First-principles data

| formula | symmetry | theory | effective mass of electrons [m0] |
|---|---|---|---|
| Hf1 Pt1 S2 Se2 | #6 | PBE+D3(BJ) | 0.50 |